Simulation summary

hexagonal Sc2In (P63/mmc), -3.6% isotropic strain within the (10-10) plane
functional: LDA
density of states within about 0.2 eV of the Fermi level: 1.349 states/eV per atom

MnCoPdNi (Pmmm)
functional: PBE
density of states within about 0.2 eV of the Fermi level: 1.040 states/eV per atom
mean Fermi velocity: 2.725 10⁵ m/s
spin polarisation near the Fermi level: -45.92 %
largest spin moment on one atom: 3.387 μB

zinc-blende GaBi (F-43m), on the lattice of GaSb
functional: r2SCAN
density of states within about 0.2 eV of the Fermi level: 0.024 states/eV per atom

cubic ScRuCd2 (Fm-3m)
functional: PBE
density of states within about 0.2 eV of the Fermi level: 1.187 states/eV per atom
mean Fermi velocity: 3.028 10⁵ m/s

cubic CoSi (Fm-3m)
functional: PBEsol
density of states within about 0.2 eV of the Fermi level: 0.716 states/eV per atom
energy relative to the P213 structure: 760.8 meV/atom

A15 V3Ga
functional: PBEsol
density of states within about 0.2 eV of the Fermi level: 1.770 states/eV per atom
spin polarisation near the Fermi level: -2.31 %
largest spin moment on one atom: 0.144 μB

rhombohedral FePdNi2 (R3m), -2% uniaxial deformation along [0001]
functional: PBEsol
density of states within about 0.2 eV of the Fermi level: 1.213 states/eV per atom
mean Fermi velocity: 2.603 10⁵ m/s
spin polarisation near the Fermi level: -67.58 %
largest spin moment on one atom: 2.684 μB
energy relative to the unstrained cell: 5.031 meV/atom
uniaxial stress, positive in tension: -6.537 GPa

hexagonal MnZnTe2 (P-6m2)
functional: PBE
density of states within about 0.2 eV of the Fermi level: 0.130 states/eV per atom
spin polarisation near the Fermi level: 64.39 %
largest spin moment on one atom: 4.660 μB

tetragonal Sr2HfRuO6 (I4/m), +2% (001) biaxial strain, out-of-plane dimension fixed
functional: r2SCAN
density of states within about 0.2 eV of the Fermi level: 0.276 states/eV per atom
spin polarisation near the Fermi level: -100 %
largest spin moment on one atom: 1.484 μB

trigonal InBAs2 (P3m1)
functional: PBE+D3
density of states within about 0.2 eV of the Fermi level: 0.173 states/eV per atom

orthorhombic Ag2NiSn (Pmn21), -2.4% isotropic strain within the (010) plane
functional: PBEsol
density of states within about 0.2 eV of the Fermi level: 0.464 states/eV per atom
energy relative to the unstrained cell: 6.859 meV/atom
mean in-plane stress, positive in tension: -2.842 GPa

BaAu2 (P6/mmm)
functional: PBE+D3(BJ)
remark: doubtful
density of states within about 0.2 eV of the Fermi level: 0.299 states/eV per atom

tetragonal PbSiGe2 (P-4m2), +1% uniaxial deformation along [110]
functional: PBE
remark: doubtful
density of states within about 0.2 eV of the Fermi level: 0.090 states/eV per atom

NiAs-type VS (P63/mmc)
functional: r2SCAN
density of states within about 0.2 eV of the Fermi level: 0.754 states/eV per atom
mean Fermi velocity: 3.578 10⁵ m/s

monoclinic ZrMoTe4 (P2/m)
functional: LDA
density of states within about 0.2 eV of the Fermi level: 0.757 states/eV per atom

hexagonal LaNi3Sn2 (P6/mmm)
functional: PBE+rVV10L
density of states within about 0.2 eV of the Fermi level: 1.030 states/eV per atom

NbMoN2 (P-6m2), at 20 GPa
functional: WC
density of states within about 0.2 eV of the Fermi level: 0.346 states/eV per atom

hexagonal TiAl (P-6m2)
functional: AM05
density of states within about 0.2 eV of the Fermi level: 1.216 states/eV per atom
mean Fermi velocity: 3.018 10⁵ m/s
largest spin moment on one atom: 0.000 μB

monoclinic ordered Zr0.25Ti0.75Si0.5Ge0.5 (Pm)
functional: LDA
density of states within about 0.2 eV of the Fermi level: 0.427 states/eV per atom

Zr3Fe4Sb2 (P-62m), at 4.5 GPa
functional: PBE
density of states within about 0.2 eV of the Fermi level: 0.780 states/eV per atom

cubic VN, in the unit cell of VC
functional: PW91
density of states within about 0.2 eV of the Fermi level: 0.905 states/eV per atom
mean Fermi velocity: 4.107 10⁵ m/s
largest spin moment on one atom: 0.000 μB

tetragonal Zr2N (P42/mnm)
functional: LDA
density of states within about 0.2 eV of the Fermi level: 0.521 states/eV per atom

hexagonal V2InC (P63/mmc), +3% isotropic strain within the (0001) plane
functional: r2SCAN
density of states within about 0.2 eV of the Fermi level: 0.728 states/eV per atom
energy relative to the unstrained cell: 16.83 meV/atom
mean in-plane stress, positive in tension: 5.699 GPa

orthorhombic CoCuC2 (Amm2)
functional: PBEsol
density of states within about 0.2 eV of the Fermi level: 0.710 states/eV per atom
mean Fermi velocity: 2.410 10⁵ m/s
largest spin moment on one atom: 0.000 μB